* the second transition state in the aqueous cleavage of the Si-F bond of Si(OH)3-F by water (helped by HF), 3 further explicit waters, etchant at 1 mol/L, associative path; at this point: Si-F breaks and H transfer: B3LYP-D4/C-PCM Si–F(leaving group) distance 2.146 Å, imaginary frequency (absolute value) 156 cm⁻¹
* amorphous In-Ga-Zn oxide (In:Ga:Zn = 1:3:2), In atom (neighbours O at 2.06, 2.08, 2.12, 2.14 and 2.32 Å; nearest metal In at 3.24 Å; 4.77 Å from the defect) at an O vacancy (charge +1; the missing O was bonded to 2 Ga and 1 Zn; nearest metals Ga at 1.7 Å, Ga at 1.7 Å, Zn at 2.6 Å, Ga at 3.3 Å and Zn at 3.5 Å): LAK on r2SCAN geometries (remark: a learned potential made the glass; this form is never the stable one in HSE06) spin-up minus spin-down s-electron count in the atomic PAW sphere 0.002 electrons, p-projected spin density integrated over the atomic PAW sphere 0.003 electrons, net spin of d character in the atom's projector augmented-wave sphere 0.001 electrons
* initially bare Ge(100), with buckled dimers (p(2×2)), after adsorbing 1.6 Cl per nm², removal of one surface atom as GeCl2(g), 1.28 nm² cell: RPBE//r2SCAN+rVV10 (remark: not checked against measurements; an upper bound) removal energy at the easiest site found, with any ligands taken from the surface 2.21 eV
* Al/F co-substituted polar orthorhombic ZrO2, Al at 3.12% of the cation sublattice and F at 1.56% of the anion sublattice, fully relaxed, single Zr31AlO63F SQS: LDA (remark: not checked against measurements) average high-frequency dielectric constant ε_∞ 5.40
* clean Si(001)-2×1 with rebonded SB steps, reaction GeH4(g) → GeH3* + H* (dissociative adsorption) at two neighbouring rebonded atoms at a step's foot (bare Si and bare Si), 4.73 nm² cell: r2SCAN+rVV10 (remark: a structure isn't fully relaxed; the steps were kept buckled, though a level form with spins is lower in some methods) d_Ge-Si (new bond, final state) 2.37 Å, d_H-Si (new bond, final state) 1.49 Å
* gaseous ZnMe(OtBu), name: (tert-butoxo)(methyl)zinc: ωB97M-V without VV10//ωB97X-D3(BJ) μ_tot 1.28 D
* the reaction CH2CH2CHC* → CHCH2CHC* + H* on Ru(0001): harmonic transition-state theory on optB88-vdW//rev-vdW-DF2 (remark: the same calculation in rev-vdW-DF2 missed its lab check on barriers) log10 k_fwd (s⁻¹) at 200 °C 9.3, log10 k_fwd (s⁻¹) at 300 °C 10.0, log10 k_fwd (s⁻¹) at 400 °C 10.4, log10 of the reverse rate coefficient in s⁻¹ per surface site at 300 °C, for unit coverages of the reacting species 6.8
* formation of Ru2Si3(s) + 8 PF3(g) + 3 SiCl2(g) + 11 H2(g) from 2 RuH2(PF3)4(g) + 6 SiH3Cl(g): r2SCAN+rVV10//rev-vdW-DF2 (remark: this method missed its lab check, putting depositions too far uphill) reaction energy (electronic) 7.70 eV, reaction free energy ΔG(T = 200 °C, p_i = 1 bar for each gas) -2.28 eV, reaction free energy ΔG(T = 300 °C, p_i = 1 bar for each gas) -4.14 eV, reaction free energy ΔG(T = 400 °C, p_i = 1 bar for each gas) -5.99 eV